crystal  space group  system  functional  remark  result
intermetallic Mg₃La₃IrPd₂(101̄0) surface  #189  film 19.4 angstroms in thickness  r2SCAN  doubtful: it includes the strain energy of another functional's geometry  surface energy 0.98 J/m2
intermetallic V₂Pd  #227  -  HSEsol  doubtful: the average over energy may be far from the value at the Fermi level itself, and can even change the other way  density of states within about 0.4 eV of the Fermi level 0.668 states/eV per atom
Zr₂BTe  #194  -  BEEF-vdW  -  density of states within about 0.2 eV of the Fermi level 0.524 states/eV per atom
Y2ZnAl  P4/mmm  (110) surface, 7.5 Å film  HSE06  -  density of states within about 0.2 eV of the Fermi level 0.589 states/eV per atom